First-principles data

Within LAK on r2SCAN geometries, InAlP2 in space group P-4m2 doped to 3.4×10²⁰ cm⁻³ with Te on the P sublattice (1.56% of sites) (non-SOC calculation, ordered alloy host at its undoped r2SCAN lattice constants, periodic neutral impurity array) (remark: not checked against measurements) is found to have a number of free electrons per dopant atom of 1.